1. triclinic AlBr₄Hg₂ (No. 2): r2SCAN+rVV10 mass density 5.82 g/cm³, ΔE vs. competing phases 2 meV per atom, energy of cohesion 2.46 eV/atom
2. tetragonal potassium hexafluoroniobate (No. 132): DFT-r2SCAN mass density 3.05 g/cm³, energy of cohesion 4.97 eV/atom
3. tetragonal B₄LaOs₄ (No. 86): DFT-PBE mass density 13.33 g/cm³, ΔE vs. competing phases -36 meV per atom, energy of cohesion 7.37 eV/atom, total DOS at the Fermi energy 0.75 per eV per atom
4. TiFeCoSi (F-43m): DFT-r2SCAN mass density 6.83 g/cm³, ΔE vs. competing phases 37 meV per atom, energy of cohesion 5.25 eV/atom, total DOS at the Fermi energy 0.26 per eV per atom
5. monoclinic Cs₃FeO₃ (No. 12): r2SCAN+rVV10 mass density 5.25 g/cm³, energy of cohesion 3.88 eV/atom
6. tetragonal FeK₂O₄Si (No. 82): r2SCAN+rVV10 mass density 3.19 g/cm³, ΔE vs. competing phases 67 meV per atom, energy of cohesion 5.10 eV/atom
7. tetragonal CrF₄Rb (No. 123): r2SCAN+rVV10 mass density 3.86 g/cm³, ΔE vs. competing phases 19 meV per atom, energy of cohesion 4.51 eV/atom
8. tetragonal Au₂Hf₂Sn (No. 136): DFT-r2SCAN mass density 14.41 g/cm³, energy of cohesion 5.00 eV/atom, total DOS at the Fermi energy 0.53 per eV per atom
9. orthorhombic AsCs₂NiSb (No. 40): DFT-r2SCAN mass density 4.91 g/cm³, ΔE vs. competing phases 31 meV per atom, energy of cohesion 2.79 eV/atom
10. NaCa2ReH6 (P21/c): DFT-r2SCAN mass density 4.53 g/cm³, ΔE vs. competing phases 15 meV per atom, energy of cohesion 3.16 eV/atom
11. Ta9C3H8 (P3m1): DFT-r2SCAN mass density 14.01 g/cm³, energy of cohesion 5.98 eV/atom, total DOS at the Fermi energy 0.38 per eV per atom
12. Ni5SnSi4 (Cmc21): DFT-r2SCAN mass density 6.69 g/cm³, energy of cohesion 4.93 eV/atom, total DOS at the Fermi energy 0.253 per eV per atom
13. EuMg5Bi2Sb2 (P-3m1): DFT-r2SCAN mass density 5.41 g/cm³, ΔE vs. competing phases 6 meV per atom, energy of cohesion 2.66 eV/atom, total DOS at the Fermi energy 0.04 per eV per atom
14. orthorhombic CoGeZn (No. 62): DFT-r2SCAN mass density 8.03 g/cm³, ΔE vs. competing phases 136 meV per atom, energy of cohesion 3.30 eV/atom, total DOS at the Fermi energy 0.37 per eV per atom
15. β-tin selenide: DFT-r2SCAN mass density 6.00 g/cm³, ΔE vs. competing phases 25 meV per atom, energy of cohesion 3.32 eV/atom; vs experiment: SnSe (Pnma): cohesive energy = 619 kJ/mol (heats of formation); SnSe (orthorhombic, Pnma): density = 6.18 g/cm³
16. tetragonal AlCoSi₂ (No. 119): DFT-r2SCAN mass density 4.15 g/cm³, energy of cohesion 4.66 eV/atom, total DOS at the Fermi energy 0.42 per eV per atom
17. monoclinic MnRb₄Se₃ (No. 9): DFT-r2SCAN mass density 3.05 g/cm³, ΔE vs. competing phases 145 meV per atom, energy of cohesion 2.86 eV/atom
18. cubic AsCoFeMn (No. 216): DFT-r2SCAN mass density 8.82 g/cm³, ΔE vs. competing phases 279 meV per atom, energy of cohesion 3.93 eV/atom, total DOS at the Fermi energy 0.39 per eV per atom
19. triclinic AsBaCsP₆ (No. 1): r2SCAN+rVV10 mass density 3.18 g/cm³, ΔE vs. competing phases 31 meV per atom, energy of cohesion 3.60 eV/atom
20. A15 Mo3Si (Pm-3n): DFT-PBE mass density 8.88 g/cm³, ΔE vs. competing phases -52 meV per atom, energy of cohesion 6.19 eV/atom, total DOS at the Fermi energy 0.47 per eV per atom; vs experiment: density = 8.97 g/cm³ (A15, from lattice constants, X-ray)
21. tetragonal As₂Fe₂K (No. 139): DFT-r2SCAN mass density 4.61 g/cm³, ΔE vs. competing phases -50 meV per atom, energy of cohesion 3.55 eV/atom, total DOS at the Fermi energy 0.39 per eV per atom
22. α-pentatantalum trisilicide (No. 140): DFT-r2SCAN mass density 13.00 g/cm³, ΔE vs. competing phases -61 meV per atom, energy of cohesion 7.39 eV/atom, total DOS at the Fermi energy 0.33 per eV per atom; vs experiment: density = 13.06 g/cm³ (X-ray)
23. trigonal AgSbSe₃Sn (No. 156): r2SCAN+rVV10 mass density 6.56 g/cm³, ΔE vs. competing phases 36 meV per atom, energy of cohesion 3.21 eV/atom
24. tetragonal Co₂GaNaSe₄ (No. 121): DFT-r2SCAN mass density 4.58 g/cm³, energy of cohesion 3.55 eV/atom
25. tetragonal KO₆U₂ (No. 139): r2SCAN+U mass density 6.70 g/cm³, ΔE vs. competing phases 34 meV per atom
26. orthorhombic CsN₂ORe (No. 57): DFT-r2SCAN mass density 5.78 g/cm³, energy of cohesion 4.98 eV/atom
27. monoclinic Na₃O₄Ru (No. 13): DFT-r2SCAN mass density 4.20 g/cm³, ΔE vs. competing phases -68 meV per atom, energy of cohesion 4.21 eV/atom
28. orthorhombic Cs₂PtSb₂ (No. 65): DFT-r2SCAN mass density 5.95 g/cm³, ΔE vs. competing phases 38 meV per atom, energy of cohesion 3.01 eV/atom, total DOS at the Fermi energy 0.36 per eV per atom
29. Na2CuAuBr6 (P1): DFT-r2SCAN mass density 4.59 g/cm³, ΔE vs. competing phases 41 meV per atom, energy of cohesion 2.62 eV/atom
30. cubic As₂Hg₂O₃ (No. 199): HSE06+D3 mass density 6.64 g/cm³, ΔE vs. competing phases 140 meV per atom
31. cristobalite silica (No. 92): DFT-r2SCAN mass density 2.32 g/cm³, ΔE vs. competing phases 7 meV per atom, energy of cohesion 6.46 eV/atom; vs experiment: density = 2.26 g/cm³ (cristobalite, X-ray density, phase in fly ash sintered at 1200 C, X-ray diffraction), cohesive energy = 1855.3 kJ/mol, or 6.4095 eV per atom (α-cristobalite, 298 K, enthalpy of atomisation from thermochemical data)
32. tetragonal AsCrCs (No. 129): r2SCAN+rVV10 mass density 5.10 g/cm³, energy of cohesion 2.96 eV/atom, total DOS at the Fermi energy 0.362 per eV per atom